w-Al0.67Sc0.33N(0001) capacitor (Mo(110) electrodes, shorted, V = 0), 8 cation planes thick, ordered alloy with zigzag chains of the rarer cation, bcc Mo strained to fit the film, single domain, with Si in place of all the outermost cations at its top interface, polarized away from the top interface by LDA on r2SCAN+rVV10 geometries (remark: the same calculation in HSE06 missed its lab check; an interface reacted) → electron barrier (interface that the polarization points away from) 0.50 eV, electron barrier (interface that the polarization points toward) 1.03 eV, hole barrier (interface that the polarization points away from) 2.14 eV, hole barrier (interface that the polarization points toward) 1.61 eV